Calculated properties

InScYN$_{3}$ (P3m1)
functional: DFT (PBE)
remark: doubtful: it includes the strain energy of another functional's geometry
formation enthalpy: -1.3 eV atom⁻¹